B32 NaIn, under biaxial strain of +2.4% in the (001) plane, other dimensions fixed | DFT-PBEsol | (ρλ)_ab 27.78 10⁻¹⁶ Ω m² | c-axis resistivity–mean free path product 30.14 10⁻¹⁶ Ω m² | strain-induced change in total energy 4.527 meV atom⁻¹ | ⟨σ_∥⟩ (tension positive) 1.159 GPa
trigonal TaTiC (P3m1, No. 156) | DFT-r2SCAN | (ρλ)_ab 8.659 10⁻¹⁶ Ω m² | c-axis resistivity–mean free path product 7.781 10⁻¹⁶ Ω m²
cubic Pt (Fm-3m, No. 225), under biaxial strain of -3% in the (001) plane | DFT-PBE | (ρλ)_ab 3.581 10⁻¹⁶ Ω m² | c-axis resistivity–mean free path product 3.707 10⁻¹⁶ Ω m² | strain-induced change in total energy 22.00 meV atom⁻¹ | ⟨σ_∥⟩ (tension positive) -8.757 GPa
tetragonal TiTaNb2 (P4mm, No. 99), at the lattice parameters of TiTaMo2 | DFT-r2SCAN | (ρλ)_ab 4.288 10⁻¹⁶ Ω m² | c-axis resistivity–mean free path product 6.515 10⁻¹⁶ Ω m²
LaCu2 (P6/mmm) | DFT (LDA) | (ρλ)_ab 9.195 10⁻¹⁶ Ω m² | c-axis resistivity–mean free path product 15.26 10⁻¹⁶ Ω m²
α-Ti | DFT-r2SCAN | (ρλ)_ab 12.97 10⁻¹⁶ Ω m² | c-axis resistivity–mean free path product 10.49 10⁻¹⁶ Ω m²
2H-Ag, under biaxial strain of +1% in the (0001) plane | DFT-PBEsol | (ρλ)_ab 8.155 10⁻¹⁶ Ω m² | c-axis resistivity–mean free path product 8.650 10⁻¹⁶ Ω m² | ⟨σ_∥⟩ (tension positive) 1.871 GPa
L10 TiGa (P4/mmm) | DFT (LDA) | (ρλ)_ab 8.252 10⁻¹⁶ Ω m² | c-axis resistivity–mean free path product 12.30 10⁻¹⁶ Ω m²
bct In | DFT (LDA) | (ρλ)_ab 6.870 10⁻¹⁶ Ω m² | c-axis resistivity–mean free path product 7.514 10⁻¹⁶ Ω m²
hexagonal Ta2WN3 (P-6, No. 174) | DFT-r2SCAN | (ρλ)_ab 12.41 10⁻¹⁶ Ω m² | c-axis resistivity–mean free path product 17.48 10⁻¹⁶ Ω m² | ν_H 0.306 | speed of sound (longitudinal, polycrystalline) 6.010 km s⁻¹ | polycrystalline transverse sound velocity 3.175 km s⁻¹ | θ_D^el 472.5 K
hcp Y (P63/mmc, No. 194) | DFT-r2SCAN | (ρλ)_ab 16.36 10⁻¹⁶ Ω m² | c-axis resistivity–mean free path product 6.384 10⁻¹⁶ Ω m²
L12 YPt3 (Pm-3m), +2% biaxial strain in the (001) plane | DFT-PBEsol | (ρλ)_ab 10.60 10⁻¹⁶ Ω m² | c-axis resistivity–mean free path product 10.15 10⁻¹⁶ Ω m² | strain-induced change in total energy 10.54 meV atom⁻¹ | ⟨σ_∥⟩ (tension positive) 4.756 GPa
Li (Im-3m), +1.6% biaxial strain in the (001) plane | DFT-r2SCAN | (ρλ)_ab 9.635 10⁻¹⁶ Ω m² | c-axis resistivity–mean free path product 9.546 10⁻¹⁶ Ω m² | strain-induced change in total energy -0.517 meV atom⁻¹ | ⟨σ_∥⟩ (tension positive) -0.034 GPa
γ-TiAl (P4/mmm, No. 123) | DFT-PBEsol | (ρλ)_ab 7.918 10⁻¹⁶ Ω m² | c-axis resistivity–mean free path product 10.49 10⁻¹⁶ Ω m²
trigonal TaV2CN2 (P3m1, No. 156) | DFT-PBEsol | (ρλ)_ab 9.273 10⁻¹⁶ Ω m² | c-axis resistivity–mean free path product 92.22 10⁻¹⁶ Ω m² | ν_H 0.231 | speed of sound (longitudinal, polycrystalline) 8.072 km s⁻¹ | polycrystalline transverse sound velocity 4.774 km s⁻¹ | θ_D^el 746.6 K
InAuPdSn (P3m1) | DFT-r2SCAN | (ρλ)_ab 8.593 10⁻¹⁶ Ω m² | c-axis resistivity–mean free path product 12.30 10⁻¹⁶ Ω m²